{"formula": "4H-silicon carbide", "case": "Ni_Si, 4H polytype, charge -1, spin 3/2, on the hexagonal site of Si, about C3v symmetry, nucleus: C with 3 Si at 1.85 Å and 1 Ni at 1.98 Å, 1.98 Å from the atom with the most spin, mean of 3 alike", "xc": "HSE06 hybrid DFT", "principal ¹³C hyperfine value (smallest in size) [MHz]": 10.3, "principal ¹³C hyperfine value (middle in size) [MHz]": 10.6, "principal ¹³C hyperfine value (largest in size) [MHz]": 28.4, "core-polarization part of the isotropic ¹³C hyperfine coupling [MHz]": -7.38}